Compound & Symmetry & Theory & Average distance from Pd to its 8 nearest neighbors [Å] \\
\hline
Ca$_{2}$Pd$_{3}$Pt$_{3}$Al$_{4}$ & Cmmm & r2SCAN & 2.667 \\